MACE-MPA-0 (machine-learned potential) predicts that orthorhombic ordered Mg0.25Cd0.75O (space group Amm2, orthorhombic) has a volume of 16.5 Å³/atom.
DFT (LDA) predicts that an atomically thin sheet of CrCl3 (chromic chloride) (in-plane strain: -1.5%, biaxial) has a largest spin moment on one atom of 2.666 μB.
DFT (PBE) predicts that orthorhombic barium hafnium zirconium oxide (Ba3HfZr2O9) (space group Cmmm, orthorhombic) (-1.5% (001) biaxial strain) (remark: doubtful) has a hole mass (harmonic mean over directions) of 1.150 m_e.
DFT (PBEsol) predicts that InB2N2Sb (space group Cm) has a mean distance from the Sb site to its 2 nearest neighbours of 2.263 Å.
DFT (r2SCAN) predicts that La2AsF2Cl (space group P4mm) has a lowest optical phonon at the zone centre (negative if imaginary) of 71.29 cm⁻¹.
PET-OMat-S (machine-learned potential) gives orthorhombic AgCuAl2 intermetallic (space group Imm2, orthorhombic) a formation energy of -0.07 eV/atom.
TPSS predicts that monoclinic LaP3O8 (space group Cm, monoclinic) (remark: doubtful) has a mean electron effective mass of 4.58 m_e.
DFT (PBEsol) predicts that an atomically thin sheet of GeSb2S4 (remark: doubtful: the gap is so narrow that the bands may be crossed or inverted) has a calculated smallest direct gap of 0.350 eV.